With DFT-PBEsol, we obtain for delta-TaN (Fm-3m) a formation energy of -1.09 eV per atom. When TaN (phase not stated) is measured, the formation enthalpy is -242.62 kJ/mol (298 K).
Calculations on N4VZr3 (Cmmm, No. 65) with DFT (LDA) (remark: doubtful: it includes the strain energy of another functional's geometry) yield a formation energy of -1.89 eV per atom.
Calculations on CsF6V (P42/mcm, No. 132) with PBE+U yield a formation energy of -3.04 eV per atom.
Calculations on GeTiZr (Cmcm, No. 63) with DFT-r2SCAN yield a formation energy of -0.69 eV per atom.
Calculations on B20 RuSi with PET-OMat-S (machine-learned potential) yield a formation energy of -0.62 eV per atom. Measurements on RuSi (phase not stated) find a formation enthalpy of -67 kJ/mol, or -0.347 eV/atom (298 K).
With DFT-PBE, we obtain for AgB4C4Li3 (P2/m, No. 10) a formation energy of -0.19 eV per atom.
With PET-OMAD-S (machine-learned potential), we obtain for TaNb2P3 (Fdd2) a formation energy of -1.08 eV per atom.
Calculations on Hf3Ti3N4 (R32) with revTPSS (remark: doubtful: it includes the strain energy of another functional's geometry) yield a formation energy of -1.49 eV per atom.
With DFT-PBEsol, we obtain for AuBiInNi3 (P3m1, No. 156) a formation energy of 0.01 eV per atom.
With PBE+D3, we obtain for HgSe2Zn (P3m1, No. 156) (remark: doubtful: it includes the strain energy of another functional's geometry) a formation energy of -0.43 eV per atom.
With WC, we obtain for LuIn3O6 (R3) (remark: doubtful: it includes the strain energy of another functional's geometry) a formation energy of -2.10 eV per atom.
With DFT (LDA), we obtain for CdGa5 (P-6m2, No. 187) a formation energy of 0.08 eV per atom.
Calculations on ilmenite AgSbO3 (R-3) with MACE-MPA-0 (machine-learned potential) yield a formation energy of -1.17 eV per atom.
With PET-MAD-S 1.6 (machine-learned potential), we obtain for Nb3Rh (Pm-3n, No. 223) a formation energy of -0.31 eV per atom.
With DFT-PBEsol, we obtain for KLaRu2Se6 (P4/mmm) (remark: doubtful: it includes the strain energy of another functional's geometry) a formation energy of -0.58 eV per atom.
Calculations on Lu2CoGa3 (P63/mmc) with DFT-PBE yield a formation energy of -0.57 eV per atom.
With DFT-PBE, we obtain for Co3Rh (Cmmm, No. 65) a formation energy of 0.06 eV per atom.
Calculations on NV2 (I41/amd, No. 141) with PET-MAD-S 1.6 (machine-learned potential) yield a formation energy of -1.04 eV per atom. When NV2 (P-31m) is measured, the formation enthalpy is -264.5 kJ/mol, or -0.9138 eV/atom (298 K).
With DFT-PBEsol, we obtain for SrAl2HfO6 (P4/mmm) (remark: doubtful: it includes the strain energy of another functional's geometry) a formation energy of -3.21 eV per atom.
With DFT (LDA), we obtain for PbSeTeZn (R3m, No. 160) (remark: doubtful: it includes the strain energy of another functional's geometry) a formation energy of -0.31 eV per atom.
With revPBE, we obtain for NbP2Ta (Imm2, No. 44) a formation energy of -0.97 eV per atom.
With PBE+D3(BJ), we obtain for AuScCl4 (C2/m) a formation energy of -1.40 eV per atom.
With DFT-PBEsol, we obtain for B2CdCo (Amm2, No. 38) a formation energy of 0.28 eV per atom.
With DFT-PBEsol, we obtain for InGa3Al4N8 (Cm) a formation energy of -0.96 eV per atom.